Calculated properties

## single Sr atom on free-standing monolayer 1H-MoSe2 with a V_MoSe3 vacancy complex (one Mo and three neighbouring Se, cut from the upper face)
r2SCAN+rVV10 results
remark: this method missed its lab check
binding strength at the deepest site, measured from the isolated atom (positive if bound): 4.40 eV
saddle-point energy for passing through, measured from the free-atom limit: -2.91 eV
energy relative to bulk Sr at its deepest site: -2.42 eV
E_f of the penetration transition state (μ_Sr = bulk Sr): -0.93 eV
lowest-energy-site energy with respect to an adatom on the pristine monolayer: -2.94 eV
E_TS for penetration vs. adatom on the pristine sheet: -1.45 eV

## Mo (Im-3m), Ta_Mo + C_i defect complex, supercell with 108 lattice sites
r²SCAN results
remark: not checked against measurements
binding energy of the lowest-energy configuration found (positive = attractive): 0.163 eV

## one Re atom on free-standing monolayer 1H-MoTe2 with one Te vacancy in the upper face
RPBE on r2SCAN+rVV10 geometries results
remark: the same calculation in r2SCAN+rVV10 missed its lab check
binding strength at the deepest site, measured from the isolated atom (positive if bound): 4.96 eV
lowest-energy-site energy with respect to an adatom on the pristine monolayer: -4.22 eV

## one Cd atom on a substrate-free InSe single layer with an isolated Se vacancy in the uppermost Se plane
HSE06+rVV10 on r2SCAN+rVV10 geometries results
remark: the same calculation in r2SCAN+rVV10 missed its lab check; a lower state that displaces an atom of the sheet isn't counted
binding strength at the deepest site, measured from the isolated atom (positive if bound): 0.35 eV
lowest-energy-site energy with respect to an adatom on the pristine monolayer: -0.14 eV

## Al (Fm-3m), complex of substitutional Mn_Al with off-centre F_Al, separated by 4.26 Å, their lattice sites by 2.82 Å, no host atom adjacent to both, 3 Al around F, 108-site supercell
PBEsol on rescaled r2SCAN geometries results
remark: the same calculation in r2SCAN missed its lab check on indium's pairs in Cu and Ag; may include binding to the vacancy beside F; may not be converged with the k-mesh
binding energy of the complex (positive if association is favoured): -0.123 eV

## Ir (Fm-3m), F_Ir–O_Ir defect pair, with both F and O off-center,, supercell with 108 lattice sites
r²SCAN results
remark: this method missed its lab check on indium's pairs in Cu and Ag; may include binding to the vacancies beside the guests; the two sharing one site, which wasn't tried, may be lower; the interaction reaches far, so further shells and periodic images may matter
binding energy of the lowest-energy configuration found (positive = attractive): 1.489 eV

## 1H-MoTe2 monolayer, free-standing, with one top-side Te point vacancy and one Sr atom
HSE06+rVV10 on r2SCAN+rVV10 geometries results
remark: the same calculation in r2SCAN+rVV10 missed its lab check
binding strength at the deepest site, measured from the isolated atom (positive if bound): 4.29 eV
saddle-point energy for passing through, measured from the free-atom limit: 0.18 eV
lowest-energy-site energy with respect to an adatom on the pristine monolayer: -2.80 eV
E_TS for penetration vs. adatom on the pristine sheet: 1.67 eV

## Cu (Fm-3m), Co-Cl complex formed by replacing two Cu atoms with one Co and one Cl, 108-site cell, d_pair = 4.39 Å, site-to-site distance 4.37 Å, 2 host neighbors in common
r²SCAN results
remark: this method missed its lab check on indium's pairs in Cu and Ag; a lower filling of the d orbitals may be missing
binding energy of the complex (positive if association is favoured): 0.016 eV

## single Sr atom on suspended single-layer 1T-TiS2 with one V_S in the top face
rev-vdW-DF2 on r2SCAN+rVV10 geometries results
remark: the same calculation in r2SCAN+rVV10 missed its lab check
binding strength at the deepest site, measured from the isolated atom (positive if bound): 4.20 eV
saddle-point energy for passing through, measured from the free-atom limit: -1.19 eV
lowest-energy-site energy with respect to an adatom on the pristine monolayer: 0.31 eV
E_TS for penetration vs. adatom on the pristine sheet: 3.32 eV

## one Pb atom on free-standing monolayer 1H-WSe2 with two neighbouring Se vacancies in the upper face
RPBE on r2SCAN+rVV10 geometries results
remark: the same calculation in r2SCAN+rVV10 missed its lab check
binding strength at the deepest site, measured from the isolated atom (positive if bound): 2.14 eV
saddle-point energy for passing through, measured from the free-atom limit: 3.58 eV
lowest-energy-site energy with respect to an adatom on the pristine monolayer: -1.71 eV
E_TS for penetration vs. adatom on the pristine sheet: 4.00 eV

## one Br atom on free-standing monolayer h-BN with a four-atom hole (one N and its three neighbours) whose 6 rim atoms each carry one H
rev-vdW-DF2 on r2SCAN+rVV10 geometries results
remark: barely checked against measurements
BE at the most stable site (vs. gas-phase atom, positive if bound): 0.80 eV
E_ads(½ Br2) at the deepest site: 0.44 eV
change in adsorption energy from the pristine sheet to the deepest site, negative if more strongly bound: -0.21 eV

## Ru (P63/mmc), Mn_Ru + H_i defect complex, 1.91 Å pair in a 96-site cell, 4 host atoms common to both first shells, H–Ru coordination number 5
r²SCAN results
remark: not checked against measurements; the functionals find different magnetic states; this functional magnetizes the host in some of these cells, perhaps spuriously
binding energy of the complex (positive if association is favoured): 0.094 eV

## one Cs atom on free-standing monolayer 1H-TaS2 with O in place of one S of the upper face
rev-vdW-DF2 results
remark: the same calculation in r2SCAN+rVV10 missed its lab check
binding strength at the deepest site, measured from the isolated atom (positive if bound): 3.93 eV
saddle-point energy for passing through, measured from the free-atom limit: 4.90 eV
energy relative to bulk Cs at its deepest site: -3.21 eV
E_f of the penetration transition state (μ_Cs = bulk Cs): 5.62 eV
lowest-energy-site energy with respect to an adatom on the pristine monolayer: -0.31 eV
E_TS for penetration vs. adatom on the pristine sheet: 8.51 eV

## isolated V atom on substrate-free 1H-WS2 single layer with two side-by-side through-thickness S divacancies
rev-vdW-DF2 on r2SCAN+rVV10 geometries results
remark: the same calculation in r2SCAN+rVV10 missed its lab check; a lower state that displaces an atom of the sheet isn't counted
binding strength at the deepest site, measured from the isolated atom (positive if bound): 4.54 eV
lowest-energy-site energy with respect to an adatom on the pristine monolayer: -2.33 eV

## one V atom on free-standing monolayer 1H-MoSe2 with a vacancy of one Mo and all its six Se neighbours
rev-vdW-DF2 on r2SCAN+rVV10 geometries results
remark: the same calculation in r2SCAN+rVV10 missed its lab check; includes a lasting relaxation of the sheet; the empty opening is metastable
binding strength at the deepest site, measured from the isolated atom (positive if bound): 7.08 eV
lowest-energy-site energy with respect to an adatom on the pristine monolayer: -4.92 eV

## Nb adatom on free-standing O-doped 1H-MoTe2 monolayer (one upper-face Te replaced by O)
rev-vdW-DF2 on r2SCAN+rVV10 geometries results
remark: the same calculation in r2SCAN+rVV10 missed its lab check
binding strength at the deepest site, measured from the isolated atom (positive if bound): 5.68 eV
lowest-energy-site energy with respect to an adatom on the pristine monolayer: -3.29 eV